formula  system  functional  remark  energy released on adsorbing a free atom from vacuum (positive if exothermic) [eV]
isolated Cu adatom on H-passivated Si(111) with one H per top-layer Si atom  unreacted on the surface  PBEsol  the same calculation in r2SCAN+rVV10 missed its lab check; an atom lies within the surface  2.57
single Mo adatom on α-cristobalite SiO2(101) with 4.9 Si-H per nm²  unreacted on the surface  r2SCAN+rVV10  this method missed its lab check; rests on an intact structure that is metastable against reacting with the surface  0.24